## baddeleyite-type hafnium oxide, (Cu_i + Si_Hf) complex
r²SCAN results
binding energy (energy cost of separating the pair) for (Si_Hf-Cu_i)^••• formed from Si_Hf^• + Cu_i^••: 1.38 eV
binding energy (energy cost of separating the pair) for (Si_Hf-Cu_i)^•• formed from Si_Hf^× + Cu_i^••: 1.11 eV
binding energy (energy cost of separating the pair) for (Si_Hf-Cu_i)^• formed from Si_Hf^× + Cu_i^•: 1.03 eV
binding energy (energy cost of separating the pair) for (Si_Hf-Cu_i)^× formed from Si_Hf′ + Cu_i^•: 1.63 eV